Computed values

* Li4Sr3Sn2N6 [C2/m, monoclinic]: DFT-r2SCAN electron effective mass m* 0.28 m_e
* Y8Ge5Te [I-4]: DFT-r2SCAN mean Bader atomic volume of yttrium 17.4 Å3, mean Bader atomic volume of germanium 35.2 Å3, mean Bader atomic volume of tellurium 38.2 Å3
* Rb4US5 [I4/m, tetragonal]: r2SCAN+rVV10 mean atomic volume 38 Å^3/atom
* SrAuZn2In [I4mm, tetragonal]: DFT-r2SCAN calculated VBM–CBM gap 0.0 eV
* CaLa2Bi3 [Immm]: r2SCAN+rVV10 wavelength of the dip in reflectivity 610 nm, reflectivity at the dip wavelength 31 %
* Gd3Fe5O12 [Ia-3d]: DFT-HSE06 size of the largest magnetic moment inside any gadolinium atomic sphere 6.90 μB, size of the largest magnetic moment inside any iron atomic sphere 4.03 μB
* La2CoCuZn [P21/m]: DFT-r2SCAN total magnetic moment per atom 0.0 μB/atom
* Ca4ScS5 [I4/mmm, tetragonal]: DFT-r2SCAN volume-normalized absorption cross section of a small nanosphere in water (400–700 nm) 1.2 μm²/μm³, volume-normalized absorption cross section of a small nanosphere in water (700–1350 nm) 15 μm²/μm³
* La2Ag3Al [Cm]: DFT-r2SCAN number of electrons in occupied 5d states per La atom 2.2, centre of gravity of the occupied La 5d states with respect to the Fermi energy -2.05 eV, number of electrons in occupied 4f states per La atom 0.2, centre of gravity of the occupied La 4f states with respect to the Fermi energy -1.61 eV, number of electrons in occupied 4d states per Ag atom 9.7, centre of gravity of the occupied Ag 4d states with respect to the Fermi energy -5.19 eV
* PdPtAuB [R3m, rhombohedral]: DFT-r2SCAN density of states at the Fermi level 0.24 per eV per atom
* MnNi6In [P4/mmm, tetragonal]: DFT-r2SCAN incompressibility 177 GPa
* Ca3In4Sn [Cmcm, orthorhombic]: DFT-r2SCAN mean Bader atomic volume of calcium 16.4 Å3, mean Bader atomic volume of indium 32.5 Å3, mean Bader atomic volume of tin 46.8 Å3
* Y2FeIr3 [R-3m, rhombohedral]: DFT-r2SCAN maximum local spin magnetic moment μ_spin within a sphere 2.93 μB
* LaVN3 [P1, triclinic]: DFT-r2SCAN mean Bader charge on lanthanum atoms 1.99 e, mean Bader charge on vanadium atoms 1.85 e, mean Bader charge on nitrogen atoms -1.28 e
* Pa2Fe2Ge2C [C2/m, monoclinic]: DFT-r2SCAN total magnetic moment per atom 0.0 μB/atom
* SrPt3As [P4mm]: DFT-r2SCAN plasma energy 4.69 eV, square root of the mean-square Fermi velocity 5.03 ×10⁵ m/s, product of resistivity and mean free path 13.1 ×10⁻¹⁶ Ω m², smallest principal plasma frequency 4.17 eV, maximum plasma frequency 5.59 eV, electrical resistivity times electron mean free path (ρ·λ) for transport along the best axis 10.3 ×10⁻¹⁶ Ω m²
* Tl2Pd3(P2O7)2 [Imma]: DFT-r2SCAN E_above_hull 0.0 meV atom⁻¹, E_coh per atom 4.76 eV atom⁻¹, volumetric mass density 5.05 g/cm³, spin-orbit-corrected formation energy per atom -1.711 eV atom⁻¹
* Th6Mn23-type Y6Fe23: DFT-r2SCAN Y 4d partial density of states at the Fermi level per eV per Y atom 0.37, Fe 3d partial density of states at the Fermi level per eV per Fe atom 0.24
* SrGaSn [P63/mmc]: DFT-r2SCAN zz component of the Ga electric-field-gradient tensor in its principal axis system 4.48 ×10²¹ V/m², Ga-site field-gradient asymmetry parameter 0.00, unsigned quadrupole coupling constant (QCC) of Ga 18.5 MHz, position of the highest-frequency peak in the gallium NQR spectrum 9.25 MHz, zz component of the Sn electric-field-gradient tensor in its principal axis system -8.69 ×10²¹ V/m², Sn-site field-gradient asymmetry parameter 0.00
* CrFe6Ge [P4/mmm, tetragonal]: DFT-r2SCAN mean Bader charge on chromium atoms 0.55 e, mean Bader charge on iron atoms -0.03 e, mean Bader charge on germanium atoms -0.38 e
* Sr2NiN2 [I4/mmm, tetragonal]: DFT-r2SCAN electron mass m* in the basal (ab) plane 6.3 m_e, me*[001] 3.8 m_e
* KCeSe2 [R-3m]: r2SCAN+rVV10 shifted to the HSE06 gap long-wavelength index of refraction 2.07, high-frequency relative permittivity 4.27, refractive index at a wavelength of 589 nm 2.13, optical birefringence (λ → ∞) 0.109, birefringence Δn at 589 nm 0.129, Vd 21
* SrMo2O2(P2O7)2 [P21/c]: r2SCAN+U ratio of bulk to shear moduli (K/G) 2.16, longitudinal wave velocity 5.86 km/s, S-wave velocity VS 3.14 km/s, average sound velocity 3.50 km/s, Debye temperature 446 K, amorphous limit of the lattice thermal conductivity 1.2 W/(m·K)
* Cu4AuZn [P2_1/m, monoclinic]: DFT-r2SCAN imaginary part of the interband dielectric function at 3 eV 6.8, imaginary part of the interband dielectric function at 5 eV 5.6